Simulation summary

Q: What does PW6B95-D3(BJ)//ωB97X-D3(BJ) give for gas-phase Al(CH3CH(CH3)O)(CH3)2 + CH3OH → Al(CH3CH(CH3)O)(CH3O)(CH3) + CH4 (remark: the same calculation in ωB97M-V missed its lab check on activation energies)?
A: The activation enthalpy at 298 K (from separated reactants, singlet path) is -13.6 kJ/mol.

Q: What does rev-vdW-DF2 give for an ordered monolayer of the thiol C6HF5S (R-SH → RS* + H*, R = pentafluorophenyl, H* on a surface anion) on clean monoclinic HfO2(001) (coverage 3.79 molecules nm⁻², 2 per surface cell)?
A: The mean number of bonds to the surface is 1.5 per molecule and the mean bond length from the molecule's S to the surface's Hf is 2.70 Å.

Task: estimate the r²SCAN (VASP) result for O substituting for C at the (0001) triple Shockley-type stacking fault, (5,3) in Zhdanov notation, in SiC in P6_3mc, No. 186 (polytype: 4H, Zhdanov order: towards the Si face, charge: 0, reference: same defect at the cubic site in bulk) (remark: not checked against measurements; a lower structure may be missing).
Answer: site energy (0.9 Å from the fault's middle towards the cation face, in cubic stacking) -0.118 eV, site energy (1.6 Å from the fault's middle towards the anion face, in cubic stacking) -0.296 eV, site energy (3.5 Å from the fault's middle towards the cation face, in hexagonal stacking) 0.067 eV, site energy (4.1 Å from the fault's middle towards the anion face, in cubic stacking) -0.403 eV and site energy (14.2 Å from the fault's middle towards the anion face, in hexagonal stacking) 0.147 eV

Task: estimate the ωB97M-V//ωB97X-D3(BJ) result for the gas-phase dissociative ionization e⁻ + MoCl2(NMe2) → MoCl2 + NMe2⁺ (rearranged) + 2 e⁻ (remark: not checked against measurements).
Answer: thermochemical threshold energy at 0 K 9.07 eV